{"formula": "ordered Sn0.75Si0.25O2", "sg": "Cmmm, No. 65", "xc": "DFT (PBEsol)", "mean atomic volume [Å^3/atom]": 11.0}
{"formula": "Li3Cl2At", "sg": "Imm2", "case": "-2.4% biaxial strain in the (001) plane", "xc": "HSE06 hybrid DFT", "mean atomic volume [Å^3/atom]": 24.7}
{"formula": "Al2B3N4Sb", "sg": "Imm2", "xc": "PET-OMAD-S (machine-learned potential)", "mean atomic volume [Å^3/atom]": 10.5}
{"formula": "InN6ScW2", "sg": "Pm, No. 6", "xc": "HSE06 hybrid DFT", "mean atomic volume [Å^3/atom]": 14.1}